DFT results

formula  symmetry  method  result
Co1 In1 Zr1  P-62m, hexagonal  r2SCAN meta-GGA  absorption cross section per unit volume of a small sphere in water from 400 to 700 nm 11 μm²/μm³; absorption cross section per unit volume of a small sphere in water from 700 to 1350 nm 3.3 μm²/μm³
Ag12 Al3 Sn1  P4/mmm, tetragonal  r2SCAN meta-GGA  450 nm reflectance 60 %; 550 nm reflectance 78 %; 633 nm reflectance 83 %; 650 nm reflectance 82 %
CaMn2C2  Fddd  r2SCAN meta-GGA  Im ε_inter at ħω = 3 eV 11; Im ε_inter at ħω = 5 eV 7.1
C2 Ge1 Ni1 V4  P-6m2, hexagonal  r2SCAN meta-GGA  magnitude of the Ge quadrupole coupling constant 90.8 MHz; highest pure quadrupole resonance frequency of germanium 15.1 MHz; principal EFG component Vzz at the C site -0.01 ×10²¹ V/m²